Computed values

Within WC, TiSi3O8 in C2, no. 5 (constrained to the GeSi3O8 lattice) is found to have a calculated band gap E_g of 4.26 eV.
Within PBE, ScAlN2 in C2/m is found to have a calculated band gap E_g of 0.79 eV.
Within r2SCAN, Hf5CuSn3 in P6_3/mcm, no. 193 (under an applied pressure of 8 GPa) is found to have a calculated band gap E_g of 0.00 eV.
NbTiV2O8 in Imm2, no. 44 was studied in LDA, where its calculated band gap E_g equals 0.00 eV.
TiCl4 in P2/c, no. 13 was studied in PBEsol, where its calculated band gap E_g equals 2.37 eV.
Within PBEsol0, CaTe2 in Pa-3, no. 205 is found to have a calculated band gap E_g of 3.24 eV.
GeScInTe4 in R3m, no. 160 was studied in PW91, where its calculated band gap E_g equals 0.00 eV.
Within GW (G0W0 from PBEsol), zincblende ZnS in F-43m, no. 216 ((001) plane strained biaxially by -0.5%) is found to have a calculated band gap E_g of 3.34 eV. Experimentally, unstrained ZnS (β, F-43m) has a band gap of 3.6 eV (0 K).
Within r2SCAN, LuScSi2O7 in C2, no. 5 (under an applied pressure of 8 GPa) is found to have a calculated band gap E_g of 5.52 eV.
Within PBE0, BePbSSe in R3m, no. 160 is found to have a calculated band gap E_g of 2.19 eV.
GaB2N2P in Amm2, no. 38 (constrained to the AlB2N2P lattice) was studied in PBE0, where its calculated band gap E_g equals 2.26 eV.
Be3ZnO3Se in Pm, no. 6 (under uniaxial strain of -0.75% in the [100] direction) was studied in HSE06@PBE, where its calculated band gap E_g equals 1.35 eV.